Computed values

Formula	Space group	System	Functional	Remark	Result
magnesium sulphate	No. 63	+0.8% uniaxial strain along [010]	PET-OMat-S (machine-learned potential)	-	energy relative to the unstrained cell 0.273 meV/atom; uniaxial stress, positive in tension 0.928 GPa
TiSiC2	No. 156	+2% biaxial strain in the (0001) plane	PET-OMat-S (machine-learned potential)	-	energy relative to the unstrained cell 9.960 meV/atom; mean in-plane stress, positive in tension 6.396 GPa
Hg3Zn3S5Se	No. 156	+2% biaxial strain in the (0001) plane, other dimensions held	MACE-MPA-0+D3(BJ) (machine-learned potential)	-	energy relative to the unstrained cell 7.010 meV/atom; mean in-plane stress, positive in tension 2.312 GPa
gallium(III) arsenide	-	-1.6% biaxial strain in the (001) plane	PBE	-	energy relative to the unstrained cell 4.437 meV/atom; mean in-plane stress, positive in tension -1.807 GPa
molybdenum diselenide	-	free-standing 2D crystal, +2% uniaxial strain in its plane, at right angles to a shortest lattice vector, other dimensions held	PBE	-	energy relative to the unstrained cell 4.123 meV/atom; uniaxial stress, positive in tension 2.012 N/m
SnSiGe2	I-42d	+2% uniaxial strain along [001]	r2SCAN	-	energy relative to the unstrained cell 2.697 meV/atom; uniaxial stress, positive in tension 1.837 GPa
Cd6S3Se2Te	No. 157	+1.5% uniaxial strain along [1-100]	Stillinger-Weber (force field)	-	energy relative to the unstrained cell 1.592 meV/atom; uniaxial stress, positive in tension 1.226 GPa
tungsten molybdenum oxide (WMoO6)	No. 74	+1.5% biaxial strain in the (001) plane	PBEsol	-	energy relative to the unstrained cell 8.138 meV/atom; mean in-plane stress, positive in tension 6.499 GPa
gallium aluminum nitride (Ga5AlN6)	No. 156	+2.4% biaxial strain in the (0001) plane	PBE	-	energy relative to the unstrained cell 15.99 meV/atom; mean in-plane stress, positive in tension 8.770 GPa
ScRuGe	P-62m	-1.2% biaxial strain in the (0001) plane	LDA	doubtful	energy relative to the unstrained cell 3.351 meV/atom
LaSc2S4I	No. 123	-2% uniaxial strain along [100]	PET-OMAD-S (machine-learned potential)	-	energy relative to the unstrained cell 1.445 meV/atom; uniaxial stress, positive in tension -0.700 GPa
cesium potassium hafnium fluoride (CsKHfF6)	No. 156	-1.2% biaxial strain in the (0001) plane	PBEsol	-	energy relative to the unstrained cell 1.169 meV/atom; mean in-plane stress, positive in tension -0.592 GPa